DFT results

(101) surface of α-cristobalite SiO2 with a single-silanol density of 4.9 nm⁻², etch step (*CH2)SiF3 + HCl(g) → *CH3 + SiClF3(g) (HCl breaking the last Si-C back bond), computational cell spanning 1.63 nm² in the surface plane
functional: r2SCAN+rVV10
r(C–H) (newly formed bond, product): 1.09 Å